Computed values

## reaction MoCp2* → Mo(cyclo[CCHCHCHCH])(Cp)* + H* on Mo/Si-terminated tetragonal MoSi2(110)
RPBE//rev-vdW-DF2 results
activation barrier from the adsorbed reactant: 0.45 eV

## the reaction Al(C2H5)2(CH3O)* → Al(C2H5)2* + CH3O* on Al-terminated D023-ZrAl3(110)
RPBE//rev-vdW-DF2 results
remark: a reactant or product has no intact minimum
activation barrier from the adsorbed reactant: 0.53 eV
energy of the transition state relative to the gas-phase reactant: -0.32 eV

## reaction Ru(dmbd)(CO)3* → Ru(CH3C(CH2)C(CH2)CH2)(CO)3* + H* on Al-terminated RuAl(100) precovered with 14.9 Al per nm², 1.61 nm² cell, dmbd: 2,3-dimethylbutadiene
r2SCAN+rVV10//rev-vdW-DF2 results
remark: the same calculation in rev-vdW-DF2 missed its lab check on clean surfaces' barriers; the surface itself rearranges; an adsorbed state may be short-lived; the barrier may be far too high, as the path may not begin at the reactant's lowest pose; the layer is metastable; DFT didn't follow the whole path
activation barrier from the adsorbed reactant: 1.49 eV

## reaction MoO2(acac)2* → MoO2(CH3C(O)CC(CH3)O)(acac)* + H* on Mo(110) precovered with 4.6 NH per nm², 1.75 nm² cell, acac: acetylacetonate
r2SCAN+rVV10//rev-vdW-DF2 results
remark: the same calculation in rev-vdW-DF2 missed its lab check on clean surfaces' barriers
activation barrier from the adsorbed reactant: 0.70 eV
energy of the transition state relative to the gas-phase reactant: -5.45 eV
energy of the transition state less that on the clean surface, both relative to the gas: 0.54 eV

## CH$_3$CH$_2$OH* dissociation to CH$_3$CH$_2$O* + H* at the (111) surface of platinum
rev-vdW-DF2 results
remark: this method missed its lab check
activation barrier from the adsorbed reactant: 0.84 eV
energy of the transition state relative to the gas-phase reactant: 0.16 eV

## dissociation of adsorbed SiH$_2$N(CH$_3$)$_2$ into adsorbed SiHN(CH$_3$)$_2$ and H on the Si/Ti-terminated Ti$_5$Si$_3$(0001) surface
optB88-vdW//rev-vdW-DF2 results
remark: the same calculation in rev-vdW-DF2 missed its lab check; the program warned about an electronic state
activation barrier from the adsorbed reactant: 0.42 eV

## CH$_3$CH$_2$OH* → CH$_3$CHOH* + H* step on an Ru(0001) slab with 1.9 chd per nm² already adsorbed, 1.59 nm² cell, chd: 1,3-cyclohexadiene
optB88-vdW//rev-vdW-DF2 results
remark: the same calculation in rev-vdW-DF2 missed its lab check on clean surfaces' barriers
activation barrier from the adsorbed reactant: 0.84 eV
reverse activation barrier from the separately adsorbed products: 0.91 eV

## dissociation of adsorbed Al(N(CH$_3$)$_2$)2(EtCp) into Al(N(CH$_3$)$_2$)2* and EtCp* on Al/Co-terminated CoAl(110)
optB88-vdW//rev-vdW-DF2 results
remark: the same calculation in rev-vdW-DF2 missed its lab check; an adsorbate's ring lies on the surface, and has nearly left its metal
activation barrier from the adsorbed reactant: 0.41 eV

## reaction HfCp2N* → HfCpN* + (Cp)* on Hf/N-terminated HfN(100)
r2SCAN+rVV10//rev-vdW-DF2 results
remark: the same calculation in rev-vdW-DF2 missed its lab check; an adsorbate's ring lies on the surface, and has nearly left its metal
activation barrier from the adsorbed reactant: 0.33 eV

## the reaction SiHBr3* → SiBr3* + H* on Si/Ti-terminated C54-TiSi2(131) (axes a < b < c)
RPBE//rev-vdW-DF2 results
remark: it probably has a faster way to split
activation barrier from the adsorbed reactant: 0.05 eV
energy of the transition state relative to the gas-phase reactant: -0.12 eV

## reaction HMe-amd* → Me-amd* + H* on Al/Cu-terminated θ-CuAl2(101), HMe-amd: N,N'-dimethylacetamidine, Me-amd: N,N'-dimethylacetamidinate
optB88-vdW//rev-vdW-DF2 results
remark: the same calculation in rev-vdW-DF2 missed its lab check
activation barrier from the adsorbed reactant: 0.76 eV
energy of the transition state relative to the gas-phase reactant: -0.78 eV

## reaction SiCl$_4$* → SiCl$_3$* + Cl* on Co/Si-terminated CoSi(100) precovered with 6.8 Cl per nm², 1.17 nm² cell
RPBE//rev-vdW-DF2 results
remark: the surface itself rearranges; the layer rearranges into a higher form than its reference, and a lower one may exist; DFT didn't follow the whole path; the reactant is unbound in this method, so this means little
activation barrier from the adsorbed reactant: 3.28 eV

## the reaction SiH3CH3* → CH3* + SiH3* on Si-terminated NbSi2(10-12) precovered with 3.9 N(CH3)2 per nm², 1.53 nm² cell
RPBE//rev-vdW-DF2 results
remark: an adsorbed state may be short-lived; the surface itself rearranges; the layer rearranges into a higher form than its reference, and a lower one may exist; the reactant is unbound in this method, so this means little
activation barrier from the adsorbed reactant: 2.94 eV

## reaction ZrCp2Cl* → ZrCpCl* + (Cp)* on Si-terminated ZrSi2(021) (axes c < a < b)
rev-vdW-DF2 results
remark: this method missed its lab check; DFT didn't follow the whole path
activation barrier from the adsorbed reactant: 1.05 eV

## reaction Ir(EtCp)(cod)* → Ir(cyclo[C(CHCH3)CHCHCHCH])(cod)* + H* on Ir(111) precovered with 5.6 CO per nm², 1.61 nm² cell, cod: 1,5-cyclooctadiene
optB88-vdW//rev-vdW-DF2 results
remark: the same calculation in rev-vdW-DF2 missed its lab check on clean surfaces' barriers; the barrier may be too high, as the path starts above the reactants' lowest state; only an estimate, as no saddle converged
activation barrier from the adsorbed reactant: 1.15 eV
energy of the transition state less that on the clean surface, both relative to the gas: 0.27 eV

## reaction Rh(cyclo[CH2CHCHCHCHCH])(EtCp)* → Rh(EtCp)* + cyclo[CH2CHCHCHCHCH]* on Rh(100)
RPBE//rev-vdW-DF2 results
remark: an adsorbate's ring lies on the surface, and has nearly left its metal; the barrier may be far too high, as the path may not begin at the reactant's lowest pose
activation barrier from the adsorbed reactant: 0.77 eV

## CH$_3$OH* → CH$_3$O* + H* on the Al-terminated Ni$_2$Al$_3$(10$\bar{1}$1) surface
optB88-vdW//rev-vdW-DF2 results
remark: the same calculation in rev-vdW-DF2 missed its lab check
activation barrier from the adsorbed reactant: 0.23 eV
energy of the transition state relative to the gas-phase reactant: -0.72 eV

## reaction PtCl2(CO)2* → PtCl2(CO)* + CO* on Si-terminated PtSi(011) (axes b < a < c) precovered with 15.8 Si per nm², 1.58 nm² cell
rev-vdW-DF2 results
remark: this method missed its lab check on clean surfaces' barriers; the surface itself rearranges; an adsorbed state may be short-lived; the search may have missed a lower arrangement of the layer; only an estimate, as no saddle converged
activation barrier from the adsorbed reactant: 0.47 eV

## reaction Cu(cod)* → Cu(cyclo[CH2CH2CHCHCH2CHCHCH])* + H* on Al/Cu-terminated η2-CuAl(001) (axes b < c < a), cod: 1,5-cyclooctadiene
rev-vdW-DF2 results
remark: this method missed its lab check; the barrier may be too low, as DFT didn't follow the whole path
activation barrier from the adsorbed reactant: 1.10 eV

## reaction Sc(Me-amd)Cp2* → ScCp2* + Me-amd* on Al/Sc-terminated Al3Sc(111) precovered with 2.5 CH3CH(CH2)CH3 per nm², 2.03 nm² cell, Me-amd: N,N'-dimethylacetamidinate
r2SCAN+rVV10//rev-vdW-DF2 results
remark: the same calculation in rev-vdW-DF2 missed its lab check on clean surfaces' barriers; the barrier may be far too high, as the path may not begin at the reactant's lowest pose
activation barrier from the adsorbed reactant: 2.44 eV
energy of the transition state relative to the gas-phase reactant: 1.07 eV

## elementary step MoOCl$_4$* → MoCl$_4$* + O* on the Si termination of Mo$_3$Si(110) at 7.4 nm⁻² Cl precoverage, 1.35 nm² cell
RPBE//rev-vdW-DF2 results
remark: the layer rearranges into a higher form than its reference, and a lower one may exist; the reactant is unbound in this method, so this means little
activation barrier from the adsorbed reactant: 2.75 eV

## the reaction SiH3N(CH3)2* → SiH2N(CH3)2* + H* on Ru/Si-terminated CsCl-type RuSi(110) precovered with 12.3 F per nm², 0.97 nm² cell
optB88-vdW//rev-vdW-DF2 results
remark: the same calculation in rev-vdW-DF2 missed its lab check on clean surfaces' barriers; the surface itself rearranges; the layer rearranges into a lower form than its reference; an adsorbed state may be short-lived; it may split as it lands; the layer has a lower arrangement that the search missed; counts from the reactant's rearranged layer; may include a further rebuilding of the surface
activation barrier from the adsorbed reactant: 0.49 eV

## SiF$_3$I* → SiF$_3$* + I* on the Si-terminated Mo$_5$Si$_3$(110) surface
rev-vdW-DF2 results
remark: this method missed its lab check
activation barrier from the adsorbed reactant: 0.14 eV
energy of the transition state relative to the gas-phase reactant: -0.24 eV

## SiHCl$_3$* dissociating to SiCl$_3$* + H* on Ni/Si-terminated NiSi(111) at 1.3 iPr-amd/nm², 1.54 nm² cell, iPr-amd: N,N'-diisopropylacetamidinate
r2SCAN+rVV10//rev-vdW-DF2 results
remark: the same calculation in rev-vdW-DF2 missed its lab check on clean surfaces' barriers; the layer rearranges into a higher form than its reference, and a lower one may exist
activation barrier from the adsorbed reactant: 0.48 eV
energy of the transition state relative to the gas-phase reactant: -0.03 eV

## the reaction CHCHCH* → C2H2* + CH* on Co/Si-terminated CoSi2(110)
r2SCAN+rVV10//rev-vdW-DF2 results
remark: the same calculation in rev-vdW-DF2 missed its lab check; the barrier may be too low, as DFT didn't follow the whole path; a much lower path may exist
activation barrier from the adsorbed reactant: 2.32 eV

## the reaction cyclo[CH(SiI2)CHCHCHCH]* → (Cp)* + SiI2* on Sc/Si-terminated ScSi(010) (axes c < a < b)
rev-vdW-DF2 results
remark: this method missed its lab check; a reactant or product has no intact minimum; further bonds break past the saddle
activation barrier from the adsorbed reactant: 0.52 eV

## reaction AlH(CH$_3$)$_2$* → Al(CH$_3$)$_2$* + H* on Al/Ni-terminated NiAl(110) with 2.4 dmap (1-dimethylamino-2-propoxide) per nm² preadsorbed, 1.64 nm² cell, dmap: 1-dimethylamino-2-propoxide
rev-vdW-DF2 results
remark: this method missed its lab check on clean surfaces' barriers; the layer rearranges into a higher form than its reference, and a lower one may exist; an adsorbed state may be short-lived; the layer has a lower arrangement that the search missed; only an estimate, as no saddle converged; the top lies below the separated reactants or products
activation barrier from the adsorbed reactant: -0.08 eV

## fragmentation of surface-bound MoO(HCl)(NH$_2$)Cl$_3$ into surface-bound MoO(NH$_2$)Cl$_3$ and HCl on the (001) face of beta-Mo$_2$N terminated by molybdenum and nitrogen
optB88-vdW//rev-vdW-DF2 results
remark: the same calculation in rev-vdW-DF2 missed its lab check; only an estimate, as no saddle converged
activation barrier from the adsorbed reactant: 0.23 eV

## SiHBr$_2$* dissociation to SiBr$_2$* + H* at the (110) surface of tungsten
r2SCAN+rVV10//rev-vdW-DF2 results
remark: the same calculation in rev-vdW-DF2 missed its lab check; a reactant or product has no intact minimum; further bonds break past the saddle
activation barrier from the adsorbed reactant: 0.12 eV

## reaction Ni(CH2CHCH2)(Cp)* → Ni(Cp)* + CH2CHCH2* on Ni-terminated δ-Ni2Si(100) (axes b < a < c) precovered with 7.6 H per nm², 1.05 nm² cell
RPBE//rev-vdW-DF2 results
remark: the layer rearranges into a higher form than its reference, and a lower one may exist; an adsorbate's ring lies on the surface, and has nearly left its metal; close to its periodic image, so may depend on the cell's size; a lower path may have been missed; only an estimate, as no saddle converged; the reactant is unbound in this method, so this means little
activation barrier from the adsorbed reactant: 0.21 eV